First-principles data

* H3PO4-assisted hydrolysis of the Si–Ge bond in the SiGe cluster model SiH2(OH)-GeH3 in aqueous solution, 3 additional explicit water molecules, 1 M etchant, associative pathway, not the lowest path found: r2SCAN-D4/SMD//B3LYP-D4 (remark: this method missed its lab check; ωB97M-V's barriers for Ge and SiGe are far above those from measured etch rates) Gibbs energy barrier at 25 °C (largest rise from the reactants or any minimum reached first) 96.3 kJ/mol
* rock-salt lead selenide in Fm-3m, No. 225, substitutional Au impurity at the Pb site (Au_Pb), μi = μi(pure element) for every species: HSE06 (remark: not checked against measurements) formation energy with Fermi level in mid gap 1.49 eV, most stable charge with Fermi level in mid gap -1 e, formation energy with Fermi level at valence band top (charge -1) 1.85 eV
* Sc2O3 in the amorphous state, one H2 molecule, static geometry at the minimum-energy site of one simulation cell, centre 1.95 Å from the closest atom of the guest-free glass, closest contact H···O = 1.85 Å: r2SCAN+rVV10 (remark: a learned potential made the glass; bonds of the glass change; for the intact gas, which may also react with the glass) harmonic wavenumber of the guest with the glass held still (highest mode) 4120 cm-1, harmonic wavenumber of the guest with the glass held still (2nd highest mode) 850 cm-1, harmonic wavenumber of the guest with the glass held still (3rd highest mode) 780 cm-1, harmonic wavenumber of the guest with the glass held still (4th highest mode) 700 cm-1, harmonic wavenumber of the guest with the glass held still (5th highest mode) 600 cm-1, harmonic wavenumber of the guest with the glass held still (6th highest mode) 420 cm-1
* bare amorphous InGaZnO4, etch step *InCl + HCl(g) → *InCl-Cl + H (on 1 O) (HCl splitting its H-Cl bond; once the site has reacted with 1 HCl), at a site with one In that starts bonded to O at 1.96, O at 2.01, O at 2.13 and O at 2.22 Å, 1.16 nm² cell: r2SCAN+rVV10 (remark: one patch of a glass that a learned potential made; the reference surface relaxed to a lower form; the saddle may be that of another motion; the site starts with other ligands than the equation's) calculated gap of the thin slab with its surface states (at the transition state) 1.80 eV
* indium zinc oxide (amorphous, 5 In per 1 Zn), O atom (bonded to 2 In and 1 Zn; to 3 In without the defect; 1.56 Å from the defect) at interstitial H (charge -1; as a hydroxyl; nearest metals In at 2.6 Å, In at 2.7 Å, In at 2.7 Å, In at 3.0 Å and In at 3.1 Å): r²SCAN (remark: such values missed their lab check; a learned potential made the glass; it may ionize in a larger cell; metals trap two of the electrons, and in HSE06 such forms are almost never as stable as charge +1; includes a lasting rearrangement of the glass) quadrupole coupling C_Q of ¹⁷O 1.77 MHz, field-gradient asymmetry η 0.35
* zinc-blende GaAs in F-43m, Mn on Ga's site, charge 0, spin 2, about C3v symmetry, nucleus: As with 3 Ga at 2.43 to 2.44 Å and 1 Mn at 2.50 Å, 2.5 Å from the atom with the most spin, mean of 3 alike: PBEsol on HSE06 geometries (remark: the isotropic part lacks core polarization; in a test radical the isotropic part was over 25% off the all-electron value) isotropic ⁷⁵As hyperfine coupling a 7.95 MHz, axial ⁷⁵As hyperfine coupling b (A∥ = a + 2b) -2.27 MHz
* clean nickel (111) surface, ordered monolayer of the phosphonic acid C12H11O3P (R-PO(OH)2 → RPO3H* + ½ H2, R = biphenyl-4-yl), grafting density 3.21 molecules/nm², 1 per simulation cell: BEEF-vdW on rev-vdW-DF2 geometries (remark: not checked against measurements; uncertain by about 0.2 μB) change in the ferromagnetic slab's spin moment on coating 0.3 μB per molecule
* ZnEt2 adsorbed on fluorinated α-Al2O3(1-102), with 8.2 terminal F and 8.2 bridging F per nm², molecularly adsorbed at 0.82 per nm²: RPBE-D3//r2SCAN+rVV10 (remark: not checked against measurements; the surface is metastable, as it has a lower form; at best metastable, as a reacted form is lower in r2SCAN+rVV10) adsorption energy (negative if bound) -0.38 eV